At the transition-state theory on rev-vdW-DF2//r2SCAN+rVV10 (no better than guessing on published processes) level, the initial uptake of MoCl5 after the inhibitor trichloro(propyl)silane (100 Pa; a full layer wherever it stays) on clean W(110) vs. a-Si₃N₄ bearing 4.3 NH₂/nm² and 4.3 NH/nm² (precursor partial pressure 10 Pa) (remark: this method missed its lab check on sticking probabilities; first steps on ideal surfaces, not a film's selectivity; one patch of a glass that a learned potential made; the slab has a lower form; this approach missed its lab check on selectivity; uptake on Si3N4 is rough; uptake on W(110) is rough) shows a decadic logarithm of the uptake rate ratio r(W(110))/r(Si₃N₄) at 250 °C of 18.7.
According to a mean-field microkinetic model on rev-vdW-DF2 (worse than guessing on published processes), thermal ALD of TiAl on Al-terminated γ-TiAl(110) from Ti(C6H6)2, then Al(CH3CH(CH2)CH3)3 (doses: 10 Pa for 2 s then 100 Pa for 10 s, with 5 s purges) (remark: this model missed its lab check; the model has no sink for the precursor's carbon, so any that stays limits growth; saturation is unsure, as dense layers rebuild the surface; no growth of TiAl, with solid C favoured; that may be false, as this functional puts deposition too far uphill; not yet steady) has a net areal density of Al atoms added per cycle at 300 °C of 0.011 atoms/nm², a net areal density of Ti atoms added per cycle at 300 °C of 0.00 atoms/nm², a net areal density of Al atoms added per cycle at 400 °C of 0.15 atoms/nm² and a net areal density of Ti atoms added per cycle at 400 °C of 0.00 atoms/nm².
According to HSE06 (relaxed in HSE06), O at an interstitial site in amorphous In-Ga oxide (In:Ga = 2:1 at. ratio) (at a site where it rests at charge 0 as a peroxide ion, with O bonded to Ga at 2.02 Å, Ga at 2.02 Å, In at 2.30 Å, and O bonded to In at 2.20 Å, In at 2.21 Å) (remark: a learned potential made the glass; not checked against measurements, and a related check on crystals missed; one site in one model) has an Ec − ε(0/-) of 0.30 eV, an Ec − ε(-/2-) of 1.21 eV, an ε(0/2-) − Ev of 1.69 eV, an ε(0/-) − Ev of 2.14 eV and an ε(-/2-) − Ev of 1.23 eV.
At the DD-r2SCAN level, the Y-vacancy pair (YAl–VAl) in wurtzite aluminum nitride (net spin moment: 3 μB for charge 0, 2 μB for charge -1) (remark: the spin is unsure; such values missed their lab check) shows a full width at half maximum of the emission band at 0 K for electron capture at charge 0 of 0.46 eV and a full width at half maximum of the emission band at 0 K for hole capture at charge -1 of 0.49 eV.
According to B2GP-PLYP-D3(BJ)//ωB97X-D3(BJ), the gas-phase dissociative ionization e⁻ + RhCp(PMe3) → Rh(PMe3) + Cp⁺ + 2 e⁻ (remark: not checked against measurements; a ground state's spin is unsure) has a 0 K thermochemical threshold energy of 11.13 eV.
According to ωB97M-V/C-PCM//B3LYP-D4, the aqueous Si-Si cleavage reaction between H₃PO₄ and the Si(SiH₃)F₂-SiH₃ cluster model of silicon (3 additional explicit water molecules, 1 M etchant, associative mechanism) (remark: this method missed its lab check; in ωB97M-V/SMD it lies below a neighboring minimum, so is no barrier from that side; the vibrations don't confirm a saddle) has a ΔG_TS1 relative to the sum of the isolated reactants (Si–O bond making, T = 25 °C) of 21.8 kJ/mol.
At the r²SCAN level, an O atom (bonded to 2 In, 1 Ga and 1 Zn; 2.97 Å from the defect) at an O vacancy holding two H (charge +2; as one H on metal and a hydroxyl; the missing O was bonded to 2 In and 2 Zn; nearest metals In at 2.0 Å, In at 2.2 Å, Zn at 2.2 Å, Zn at 2.3 Å and Ga at 3.4 Å) in a-InGaZnO₄ (low density, 5.24 g/cc) (remark: such values missed their lab check; a learned potential made the glass) shows an electric quadrupole coupling constant C_Q of the O-17 nucleus of -2.30 MHz and a quadrupolar asymmetry of 0.36.
According to transition-state theory on RPBE with rev-vdW-DF2's prefactor, an isolated Rh adatom on clean Ta-terminated θ-TaN(0001) (remark: the same calculation in r2SCAN+rVV10 missed its lab check on barriers) has a Γ_hop per path in the easiest direction at 25 °C of 170000 s⁻¹, a Γ_hop per path in the easiest direction at 100 °C of 4.7e+06 s⁻¹, a Γ_hop per path in the easiest direction at 250 °C of 2.1e+08 s⁻¹ and a Γ_hop per path in the easiest direction at 400 °C of 1.7e+09 s⁻¹.
According to optB88-vdW//r2SCAN+rVV10, the reaction O-[C4H12NSi]* + Hf(NMe2)4 → O-Hf(NMe2)3* + [C4H12NSi]NMe2 (Hf(NMe2)4 = tetrakis(dimethylamido)hafnium) at a full inhibitor layer of bis(dimethylamino)dimethylsilane (bound by SiMe2(NMe2)2 + H* → SiC4H12N* + C2H7N; 2.0 per nm²), less one molecule per cell, on β-Si₃N₄(0001) surface with OH and NH densities of 6.0 and 6.0 nm⁻², respectively (slab cell with a surface area of 1.50 nm²) (remark: not checked against measurements; a structure isn't fully relaxed; from a constrained structure, not a true saddle; the slab has a lower form; the true top may be higher) has a ΔE‡ relative to the separated reactants of 0.62 eV and an activation barrier relative to the adsorbed state of 2.05 eV.
At the r²SCAN level, an O atom (bonded to 2 In and 2 Zn at 2.02 to 2.20 Å) in amorphous In-Ga-Zn-O (In:Ga:Zn = 10:1:1) (sample 3, generated by quenching, no defect introduced) (remark: such values missed their lab check; a learned potential made the glass; the sign means little, as η is near 1) shows an electric quadrupole coupling constant C_Q of the O-17 nucleus of 2.46 MHz and a quadrupolar asymmetry of 0.93.
According to r²SCAN, Cl at the Σ7 (0001) twist grain boundary in hcp Ru (one solute atom per 1.33 nm²) (remark: not checked against measurements) has a ΔE_seg,FS from substitutional bulk Ru, minimum-energy site on either fracture surface, negative if bound of -6.37 eV.
At the harmonic transition-state theory on RPBE//rev-vdW-DF2 level, the reaction SiClI2* → SiClI* + I* on Ni-terminated δ-Ni2Si(100) (axes b < a < c) (remark: an adsorbate has partly split; the path may not begin at the reactant's pose; no saddle was found on the path) shows a log10 of the reverse rate constant in s⁻¹ at 300 °C, per site at unit coverages of 7.1.
According to r²SCAN, the H-H pair (Hᵢ–Hᵢ) in zinc-blende Si₀.₅Ge₀.₅ (chemically ordered alloy, most stable configuration at every charge state) (remark: not checked against measurements) has a lowest eigenvalue of the elastic dipole tensor in charge state 0 (positive for lattice expansion) of 2.6 eV, a middle principal value of the elastic dipole tensor Pij at q = 0 (positive = expands the crystal) of 3.0 eV and a largest principal value of the elastic dipole tensor in charge state 0 (positive for lattice expansion) of 3.0 eV.
According to r2SCAN+rVV10, C₂H₂ on the bare TiN(100) surface (non-dissociative adsorption, θ = 0.86 nm⁻²) has a substrate deformation energy E_def,sub of 1.26 eV, an adsorbate distortion energy of 2.75 eV, an adsorbate-surface interaction energy E_int at the adsorbed geometry of -4.98 eV, a change in nonlocal dispersion energy on adsorption of -0.18 eV, a ZPE change on adsorption of 0.03 eV and a maximum adsorbate vibrational wavenumber (harmonic approximation) of 2972 1/cm.
According to r2SCAN+rVV10//rev-vdW-DF2, the reaction IrCl3* + Zn* → IrCl2* + ZnCl* on Ir(111) (remark: the same calculation in rev-vdW-DF2 missed its lab check; the saddle is only one stage's, and another may be higher; DFT didn't follow the whole path) has an activation energy relative to the separately adsorbed reactants of 0.08 eV.
According to PBE0-D3(BJ)//ωB97X-D3(BJ), the gas-phase dissociation CH2=C=O → CHCO + H (parent molecule: ketene) (remark: not checked against measurements) has a bond strength (BDE, 0 K) of 4.39 eV.